{"formula": "Ba3Zr3In2N2", "sg": "P-4m2", "xc": "PET-MAD-S 1.6 (machine-learned potential)", "remark": "without LO-TO splitting", "highest Γ-point phonon frequency [cm-1]": 598}
{"formula": "SrHfTa2O8", "sg": "Cm", "xc": "PW91", "computed band-gap energy [eV]": 3.3}